Computed values

crystal, symmetry, method, result
trigonal IrNiSrO6, P312, r²SCAN+U, average spin moment per Ir atom including induced moments 3 μ_B
tetragonal Ga2ZnCoBa, P4/mmm, r2SCAN, average spin moment per Co atom including induced moments 0.88 μ_B
NaZr2VF11, C2/m, r²SCAN+U, average spin moment per V atom including induced moments 3 μ_B
monoclinic DyCuTe2O6Cl, P2_1/c, r²SCAN+U, average spin moment per Cu atom including induced moments 1 μ_B
trigonal VCa2O3, P-3m1, r2SCAN, average spin moment per V atom including induced moments 2.83 μ_B
monoclinic MnK3Cl6, P2_1/c, r²SCAN+U+rVV10, average spin moment per Mn atom including induced moments 4 μ_B
trigonal TcRbCsF6, P-31c, r2SCAN, average spin moment per Tc atom including induced moments 3 μ_B
cubic GdLiCs2I6, Fm-3m, r²SCAN+rVV10, average spin moment per Gd atom including induced moments 7 μ_B